DFT results

Calculations on tetragonal AlN2Sc(110) (P4/mmm, No. 123) (17.2 Å slab) with PBE0 yield an ionization potential of 4.5 eV. Calculations on scheelite-type zirconium silicate(001) (10.6 Å slab) with GGA-PBE yield an ionization potential of 7.4 eV. With GGA-PBE, we obtain for tetragonal InLi2O4Sc(100) (I-4m2, No. 119) (4.2 Å slab) an ionization potential of 5.3 eV. With GGA-PBE, we obtain for monoclinic GeSi2(001) (C2/m, No. 12) (H-capped slab of thickness 11.5 Å) an ionization potential of 4.6 eV.